Computed values

* tetragonal InPt2Sr5 (I4/mcm): DFT-r2SCAN second-order elastic constant C11 52.5 GPa, second-order elastic constant C12 31.6 GPa, second-order elastic constant C13 21.5 GPa, second-order elastic constant C33 50.4 GPa, second-order elastic constant C44 20.2 GPa, second-order elastic constant C66 23.1 GPa
* monoclinic La6N5 (C2/m): DFT-r2SCAN second-order elastic constant C44 50.8 GPa, second-order elastic constant C55 52.8 GPa, second-order elastic constant C66 53.3 GPa, second-order elastic constant C15 -1.7 GPa, second-order elastic constant C25 1.8 GPa, second-order elastic constant C35 -0.5 GPa